DFT results

Cu4Cd2SnSiS2Se6 (Cm) (+3% uniaxial strain along [001], other dimensions held) was studied in DFT (PBEsol), where its calculated band gap equals 0.0 eV.